orthorhombic ZrCuSi (Pnma, orthorhombic)
functional: r2SCAN
Zr 4d partial density of states at the Fermi level per eV per Zr atom: 0.83
Cu 3d partial density of states at the Fermi level per eV per Cu atom: 0.10
Si 3p partial density of states at the Fermi level per eV per Si atom: 0.11

Ca2MgIn9 (P4/mmm)
functional: r2SCAN
real relative permittivity (n² − k²) at 633 nm: -31
ε$_{2}$ at 633 nm: 17

orthorhombic Mg$_{3}$ZrRh$_{2}$ (Amm2, orthorhombic)
functional: r2SCAN
44 component of the elastic stiffness tensor in Voigt notation: 60.9 GPa
55 component of the elastic stiffness tensor in Voigt notation: 67.6 GPa
66 component of the elastic stiffness tensor in Voigt notation: 66.2 GPa

orthorhombic ordered Ta$_{0.5}$Nb$_{0.5}$B (Amm2, orthorhombic)
functional: r2SCAN
interband contribution to ε$_{2}$ at 0.5 eV: 36
interband contribution to ε$_{2}$ at 0.75 eV: 37
interband contribution to ε$_{2}$ at 1 eV: 34
interband contribution to ε$_{2}$ at 1.25 eV: 32
interband contribution to ε$_{2}$ at 1.5 eV: 30
interband contribution to ε$_{2}$ at 2 eV: 21

YScRu4 (F-43m)
functional: r2SCAN
Y 4d PDOS per atom integrated over occupied states: 2.1
centroid of the occupied Y 4d PDOS (E$_{F}$ = 0): -2.29 eV
Sc 3d PDOS per atom integrated over occupied states: 1.7
centroid of the occupied Sc 3d PDOS (E$_{F}$ = 0): -1.93 eV
Ru 4d PDOS per atom integrated over occupied states: 7.3
centroid of the occupied Ru 4d PDOS (E$_{F}$ = 0): -2.56 eV

Ca2MnIr3Ga4 (P-4m2)
functional: r2SCAN
remark: metallic, and in good metals electrons carry most of the heat
bulk-to-shear modulus ratio: 3.61
speed of longitudinal sound waves: 4.12 km s⁻¹
transverse speed of sound: 1.85 km s⁻¹
average speed of sound: 2.09 km s⁻¹
Θ$_{D}$: 236 K
minimum lattice thermal conductivity κ$_{min}$: 0.63 W/mK

orthorhombic Y$_{2}$Pt$_{8}$Sb (Amm2, orthorhombic)
functional: r2SCAN
average volume per atom: 19.2 A^3/atom

triclinic K$_{4}$V$_{2}$O$_{3}$(SO$_{4}$)$_{4}$ (P$\bar{1}$, triclinic)
functional: r2SCAN
hole effective mass at 19° from [011]: 46 m_e

monoclinic VNiGe (P2$_{1}$/m, monoclinic)
functional: r2SCAN
average Bader charge of V: 1.08 e
average Bader charge of Ni: -0.41 e
average Bader charge of Ge: -0.68 e

monoclinic Ag$_{2}$Sn$_{2}$Te$_{3}$ (P2$_{1}$/c, monoclinic), 119Sn Mössbauer spectrum
functional: r²SCAN+rVV10
Sn Mössbauer shift δ (w.r.t. CaSnO$_{3}$ or SnO$_{2}$): 3.29 mm/s
ΔE$_{Q}$(Sn): 0.65 mm/s
tin electric field gradient (V$_{zz}$): -6.85 ×10²¹ V/m²
Sn-site field-gradient asymmetry parameter: 0.97

Mg8Ga3Sn2 (Cmmm)
functional: r2SCAN
Ga 4s PDOS per atom integrated over occupied states: 1.6
centroid of the occupied Ga 4s PDOS (E$_{F}$ = 0): -5.91 eV
Ga 4p PDOS per atom integrated over occupied states: 3.2
centroid of the occupied Ga 4p PDOS (E$_{F}$ = 0): -2.31 eV
Sn 5s PDOS per atom integrated over occupied states: 1.7
centroid of the occupied Sn 5s PDOS (E$_{F}$ = 0): -7.56 eV

BaNi4O8 (R-3m)
functional: r²SCAN+U
n-type DOS effective mass: 8.6 m_e
N$_{c}$ at 300 K: 6.3e+20 cm^-3
energy separation to the next conduction band of the same spin: 0.00 eV
valence-band hole effective mass: 4.0 m_e
DOS effective mass m*$_{DOS}$ (holes): 5.9 m_e
VB effective density of states at 300 K: 3.6e+20 cm^-3

monoclinic YWN$_{3}$ (Pm, monoclinic)
functional: r2SCAN
average volume per atom: 15.2 A^3/atom

Pb2ZnF6 (P42/ncm)
functional: r²SCAN with spin–orbit coupling
spin splitting ΔE$_{VB}$: 0.00 meV
spin-splitting coefficient α$_{VB}$: 0.00 eV Å
SOC-induced conduction-band spin splitting: 0.00 meV
CB spin-splitting coefficient α: 0.00 eV Å

orthorhombic Ag$_{3}$B$_{6}$O$_{10}$I (Pnma, orthorhombic)
functional: r2SCAN
formation energy relative to the convex hull: 0.0 meV atom⁻¹
E$_{coh}$: 5.78 eV per atom
density: 4.26 g cm⁻³
SOC-corrected formation energy: -2.009 eV per atom

tetragonal SrMg$_{2}$CoGa (P4/mmm, tetragonal)
functional: r2SCAN
reflectivity for light of wavelength 450 nm: 51 %
reflectivity for light of wavelength 550 nm: 44 %
reflectivity for light of wavelength 633 nm: 51 %
reflectivity for light of wavelength 650 nm: 51 %